First-principles data

r2SCAN meta-GGA gives interstitial He in Y3TaPd12 [P4/mmm] a Δμ<sub>tot</sub> of the cell upon incorporation of a single He atom of 0.00 Bohr magnetons.
r2SCAN meta-GGA predicts that an interstitial He atom in Pd8 Si8 Y3 [P4/mmm, no. 123] has a Δμ<sub>tot</sub> of the cell upon incorporation of a single He atom of 0.00 Bohr magnetons.
r2SCAN meta-GGA predicts that interstitial He in Hf4SiC2 [Cmcm] has a Δμ<sub>tot</sub> of the cell upon incorporation of a single He atom of 0.00 Bohr magnetons.
r2SCAN meta-GGA predicts that an interstitial He atom in C6 Pb5 Zr8 [P2/m, no. 10] has a Δμ<sub>tot</sub> of the cell upon incorporation of a single He atom of 0.00 Bohr magnetons.
r2SCAN meta-GGA predicts that interstitial He in Zr2TiN3 [Immm] has a Δμ<sub>tot</sub> of the cell upon incorporation of a single He atom of 0.00 Bohr magnetons.
r2SCAN meta-GGA predicts that an interstitial He atom in C3 O1 Se4 Y8 [R-3m, no. 166] has a Δμ<sub>tot</sub> of the cell upon incorporation of a single He atom of 0.00 Bohr magnetons.
r2SCAN meta-GGA predicts that an interstitial He atom in Cr1 Na3 O4 [P-42m, no. 111] has a Δμ<sub>tot</sub> of the cell upon incorporation of a single He atom of 0.00 Bohr magnetons.
r2SCAN meta-GGA predicts that interstitial He in CaTi2Ta4N10 [Cm] has a Δμ<sub>tot</sub> of the cell upon incorporation of a single He atom of 0.00 Bohr magnetons.
r2SCAN meta-GGA gives an interstitial He atom in C9 Sc6 Ta2 Zr2 [P-1, no. 2] a Δμ<sub>tot</sub> of the cell upon incorporation of a single He atom of -0.84 Bohr magnetons.
r2SCAN meta-GGA gives an interstitial He atom in Ge1 Na2 O3 [Cmc2<sub>1</sub>, no. 36] a Δμ<sub>tot</sub> of the cell upon incorporation of a single He atom of 0.00 Bohr magnetons.
r2SCAN meta-GGA gives interstitial He in Hf3Ge [I-4] a Δμ<sub>tot</sub> of the cell upon incorporation of a single He atom of 0.00 Bohr magnetons.
r2SCAN meta-GGA predicts that an interstitial He atom in Al13 Pd7 [Cm, no. 8] has a Δμ<sub>tot</sub> of the cell upon incorporation of a single He atom of 0.00 Bohr magnetons.
r2SCAN meta-GGA gives an interstitial He atom in C8 Sc6 Ta3 [P-31m, no. 162] a Δμ<sub>tot</sub> of the cell upon incorporation of a single He atom of -0.87 Bohr magnetons.
r2SCAN meta-GGA predicts that an interstitial He atom in Al2 As2 Ir3 Pt2 Rb1 Zr2 [P-3m1, no. 164] has a Δμ<sub>tot</sub> of the cell upon incorporation of a single He atom of 0.00 Bohr magnetons.
r2SCAN meta-GGA gives an interstitial He atom in C5 Ta6 [C2/m, no. 12] a Δμ<sub>tot</sub> of the cell upon incorporation of a single He atom of 0.00 Bohr magnetons.
r2SCAN meta-GGA predicts that an interstitial He atom in δ-Pd<sub>2</sub>Al<sub>3</sub> has a Δμ<sub>tot</sub> of the cell upon incorporation of a single He atom of 0.00 Bohr magnetons.
r2SCAN meta-GGA predicts that interstitial He in SrNi7Al8 [R-3m] has a Δμ<sub>tot</sub> of the cell upon incorporation of a single He atom of 0.00 Bohr magnetons.
r2SCAN meta-GGA predicts that an interstitial He atom in O13 Y2 Zr5 [P1, no. 1] has a Δμ<sub>tot</sub> of the cell upon incorporation of a single He atom of 0.00 Bohr magnetons.
r2SCAN meta-GGA predicts that interstitial He in Sc6Hf2WC8 [Cm] has a Δμ<sub>tot</sub> of the cell upon incorporation of a single He atom of 0.00 Bohr magnetons.
r2SCAN meta-GGA gives an interstitial He atom in Hf5 N8 Ti2 [C2/m, no. 12] a Δμ<sub>tot</sub> of the cell upon incorporation of a single He atom of 0.00 Bohr magnetons.
r2SCAN meta-GGA predicts that an interstitial He atom in Al2 F6 K1 O6 Rb1 Ta2 [Imm2, no. 44] has a Δμ<sub>tot</sub> of the cell upon incorporation of a single He atom of 0.00 Bohr magnetons.
MS2 predicts that an interstitial He atom in Lu6 Mg1 Pt7 [R-3, no. 148] has a Δμ<sub>tot</sub> of the cell upon incorporation of a single He atom of 0.00 Bohr magnetons.
r2SCAN meta-GGA predicts that an interstitial He atom in Cu4 Sc1 Y1 [F-43m, no. 216] has a Δμ<sub>tot</sub> of the cell upon incorporation of a single He atom of 0.00 Bohr magnetons.
r2SCAN meta-GGA predicts that an interstitial He atom in Ga4 Pt5 Y2 [P-3m1, no. 164] has a Δμ<sub>tot</sub> of the cell upon incorporation of a single He atom of 0.00 Bohr magnetons.